First-principles data

[hybrid DFT (HSE06)] Hf3 Si1 (#63): computed energy band gap = 0.00 eV
[MS0] CrO (P42/mmc) (remark: not the ground state): computed energy band gap = 0.00 eV
[hybrid DFT (HSE06)] Na3BrI2 (Cc): computed energy band gap = 4.76 eV
[HSE03] AuCuTe (Cmcm): computed energy band gap = 0.00 eV
[DFT (r2SCAN)] Co1 Cr3 (#63) (remark: doubtful): computed energy band gap = 0.00 eV
[hybrid DFT (HSE06)] Mo1 N4 V2 Zr1 (#187): computed energy band gap = 0.00 eV
[DFT (r2SCAN)] Al6 C3 N2 (#166), +1% uniaxial strain along [1-100]: computed energy band gap = 0.00 eV
[DFT (r2SCAN)] Ag3 Fr4 Na1 S4 (#12), at 2 GPa: computed energy band gap = 2.18 eV